DFT results

## CsY10O10 (I4/mmm)
r²SCAN+rVV10 results
shear modulus: 21 GPa
E: 55 GPa

## Sc11Te16 (C2/m)
r²SCAN+rVV10 results
net spin moment: 0.00 Bohr magnetons per atom

## Pt6ZnAl (P4/mmm), (112) surface
r2SCAN meta-GGA results
E_surf: 1.67 J/m2

## Tl2TiO5 (Pnma)
HSE06 hybrid DFT results
computed smallest direct gap: 1.58 eV
computed band gap with SOC: 1.37 eV

## B2 TiRe, (411) facet
r2SCAN meta-GGA results
E_surf: 2.96 J/m2

## Ni4Cu4GaAl7 (P4mm)
r2SCAN meta-GGA results
B_0: 156 GPa

## Yb4Os7Ge6 (Im-3m)
r2SCAN meta-GGA results
density ρ: 14.43 g/cm³
energy relative to the most stable decomposition products: 70 meV per atom
energy of cohesion: 5.53 eV atom⁻¹
electronic density of states at the Fermi level N(E_F): 0.77 per eV per atom

## LiAl2O2N (Cmc2_1)
r²SCAN+rVV10 results
formation enthalpy: -2.54 eV atom⁻¹

## In4Se5S (I-4m2)
r2SCAN meta-GGA results
net spin moment: 0.00 Bohr magnetons per atom

## Mg10Cd4SnTe16 (Imm2), point defect Ag_i
r²SCAN+rVV10 results
ΔV on adding one Ag atom: 33.0 Å³
net cell magnetic moment change ΔM for one added Ag atom: 0.66 μ_B

## BaLaHOF2 (P21/m), K on Ba's site
derived from HSE06, and from the study of a defect (r²SCAN+rVV10, against HSE06's band edges) results
energy distance of the dopant acceptor level from the valence or conduction band edge, whichever is closer: 2.26 eV

## NaSr3SbO6 (R-3c), (10-10) facet
r2SCAN meta-GGA results
E_surf: 1.28 J/m2

## Al3PSe3 (Pmm2)
HSE06 with spin-orbit coupling where it matters, averaged at 300 K, over all directions results
⟨m_h*⟩ (HSE06): 0.85 m_e

## layered perovskite Sr2IrO4
r2SCAN meta-GGA results
density ρ: 7.38 g/cm³
energy relative to the most stable decomposition products: 7 meV per atom
energy of cohesion: 5.35 eV atom⁻¹
electronic density of states at the Fermi level N(E_F): 0.33 per eV per atom

## ScRe4Ge2 (P4_2/mnm)
r2SCAN meta-GGA results
density ρ: 13.83 g/cm³
energy of cohesion: 6.12 eV atom⁻¹
electronic density of states at the Fermi level N(E_F): 0.461 per eV per atom

## W3Ni12Ge (P4/mmm)
r2SCAN meta-GGA results
computed electronic band gap: 0.00 eV

## BiTe2 (P-3m1), (11-21) facet
rev-vdW-DF2 results
E_surf: 0.31 J/m2

## Al15VTe8S16 (Pc), (010) facet
r2SCAN meta-GGA results
molecular NH3 adsorption energy (DFT, r2SCAN): -1.64 eV

## NaInTe (Cmcm)
r2SCAN meta-GGA results
formation enthalpy: -0.73 eV atom⁻¹

## CuGeO3 (C2/m)
r²SCAN+U+rVV10 results
density ρ: 4.97 g/cm³
energy relative to the most stable decomposition products: 63 meV per atom
lab value: CuGeO3 (Pmma): density 5.11 g/cm³

## SiS2 (P4_2/nmc)
r2SCAN meta-GGA results
shear modulus: 18 GPa
E: 45 GPa

## PbSn3O8 (Cmmm), (100) facet
band alignment in G0W0 (on r²SCAN's bands) results
G₀W₀ ionization energy (IE) of the lowest-energy facet: 9.18 eV
depth of the G0W0 quasiparticle conduction band edge below the vacuum level: 6.94 eV

## KB3CN2 (Amm2)
r2SCAN meta-GGA results
computed electronic band gap: 0.86 eV

## LiSc7Zn8 (Pm-3m)
r2SCAN meta-GGA results
B_0: 75 GPa